First-principles data

At the r2SCAN level, tetragonal Pt₉AgSn₂ in P4/mmm shows a volume-specific absorption cross-section σ_abs/V of a small sphere in H₂O (400–700 nm) of 12 μm²/μm³ and a volume-specific absorption cross-section σ_abs/V of a small sphere in H₂O (700–1350 nm) of 3.3 μm²/μm³.